formula & case & functional & remark & stretching force constant between Ni and Si (the 3 nearest Si) [eV/Å²] & stretching force constant between Ni and Si (the 4th to 6th nearest Si) [eV/Å²] \\
\hline
diamond cubic elemental silicon & interstitial Ni (Ni_i), charge-neutral & DFT-r2SCAN & rough, as an atom is too loosely held to be harmonic & 4.4 & 3.3 \\